formula	symmetry	case	method	remark	result
Si	-	Se(Si)	r²SCAN	may be far off, from a poor partition	QTAIM charge of the Se atom with the defect in the +2 charge state -0.98 e; QTAIM charge of the Se atom with the defect in the +1 charge state -0.89 e; QTAIM charge of the Se atom with the defect in the 0 charge state -0.84 e
B-O5Ta2	C2/c, #15	Se(O), site 8f (2 × Ta, mean bond length 1.92 Å)	r²SCAN	-	QTAIM charge of the Se atom with the defect in the +6 charge state 2.14 e; QTAIM charge of the Se atom with the defect in the +4 charge state 1.20 e; QTAIM charge of the Se atom with the defect in the +2 charge state 0.09 e; QTAIM charge of the Se atom with the defect in the 0 charge state -0.76 e
2H-MoS2	-	Se(S)	r2SCAN+rVV10	-	QTAIM charge of the Se atom with the defect in the 0 charge state -0.44 e